Calculated properties

## MgV3O9 (space group C2/c)
DFT-r2SCAN results
volume: 15.9 Å³ per atom

## Mn3Fe (space group P1)
DFT-r2SCAN results
density: 6.76 g/cm³
energy above competing phases: 97 meV/atom
cohesive energy: 3.49 eV/atom
states at Fermi level: 0.72 per eV per atom

## B2 ScCo
DFT-r2SCAN results
largest atomic moment: 1.19 μB
magnetisation: 0.00 T
size of the spin polarisation at Fermi level: 0.00 %

## CaNi4O6 (space group Cmcm), (001) surface
DFT-r2SCAN results
surface energy: 1.47 J/m²

## cubic BAs (space group F$\bar{4}$3m, #216)
r2SCAN+rVV10 results
elongation of the equilibrium shape: 1
flatness of the equilibrium shape: 1
mean surface energy of the equilibrium shape: 1.82 J/m²
formation energy of a 5 nm particle: 0.078 eV per atom
sphericity of the equilibrium shape: 0.954

## AsO$_{2}$ (space group Pnma, #62)
r2SCAN+D4 results
density: 4.38 g/cm³
energy above competing phases: -6 meV/atom

## margarosanite (Ca$_{2}$PbSi$_{3}$O$_{9}$)
G0W0@r2SCAN (with r2SCAN's spin-orbit coupling added) results
calculated least direct gap by G0W0 with spin-orbit coupling: 6.69 eV
calculated excess of the least direct gap over the band gap by G0W0 with spin-orbit coupling: 0.00 eV

## Sr$_{6}$P$_{3}$N (space group R$\bar{3}$c, #167)
DFT-r2SCAN results
calculated band gap: 0.41 eV